{"compound": "LaAuGa", "space_group": "No. 62", "method": "r2SCAN", "volume-specific absorption cross-section σ_abs/V of a small sphere in H₂O (400–700 nm) [μm²/μm³]": 20, "volume-specific absorption cross-section σ_abs/V of a small sphere in H₂O (700–1350 nm) [μm²/μm³]": 5.7}
{"compound": "Hf5MnZn4", "space_group": "No. 123", "method": "r2SCAN", "incompressibility [GPa]": 133}
{"compound": "NbW4Mo", "space_group": "No. 12", "method": "r2SCAN", "volume-specific absorption cross-section σ_abs/V of a small sphere in H₂O (400–700 nm) [μm²/μm³]": 11, "volume-specific absorption cross-section σ_abs/V of a small sphere in H₂O (700–1350 nm) [μm²/μm³]": 4.4}
{"compound": "Sc2Pd", "space_group": "No. 62", "method": "r2SCAN", "imaginary part of the interband dielectric function at 3 eV": 11, "imaginary part of the interband dielectric function at 5 eV": 8.1}
{"compound": "La2Pd2Zn15", "space_group": "No. 166", "method": "r2SCAN", "average Bader charge of La [e]": 1.44, "average Bader charge of Pd [e]": -0.63, "average Bader charge of Zn [e]": -0.11}
{"compound": "C26H20Eu2N4O18", "space_group": "No. 2", "method": "r2SCAN+rVV10", "hole effective mass at 15° from the b axis [m₀]": 20, "hole eff. mass (19° from c) [m₀]": 36}
{"compound": "LaCuGaAl2", "space_group": "Imm2", "method": "r2SCAN", "C44 [GPa]": 72.6, "C55 [GPa]": 64.9, "C66 [GPa]": 55.7}
{"compound": "Ca3Ni7C2", "space_group": "R-3m", "method": "r2SCAN", "real permittivity ε′ at 633 nm": -1.6, "imaginary part of the dielectric function at 633 nm": 16}